DFT results

rev-vdW-DF2//r2SCAN+rVV10 gives the reaction O-H* + MoCl5 → O-MoCl4* + HCl at a full inhibitor layer of bis(dimethylamino)dimethylsilane (bound by SiMe2(NMe2)2 + H* → SiC4H12N* + C2H7N; 2.1 per nm²) on amorphous SiO2 with 4.1 OH per nm² (1.45 nm² cell) (remark: not checked against measurements; one patch of a glass that a learned potential made; the slab has a lower form) a transition-state energy (relative to the separated reactants) of 0.40 eV, an activation barrier (from the adsorbed state) of 1.25 eV, a shift of the transition-state energy by the inhibitor (inhibited less uninhibited surface, each at its best site) of 0.71 eV, a reaction energy (from the separated reactants to the adsorbed products) of 0.36 eV and a reaction energy (from the separated reactants to the separated products) of 0.33 eV.